Ti3Se2S4 (C2/m)
functional: HSE03
remark: doubtful: it includes the strain energy of another functional's geometry
energy of mixing from TiSe2 and TiS2 in the P-3m1 structure: 0.788 meV/atom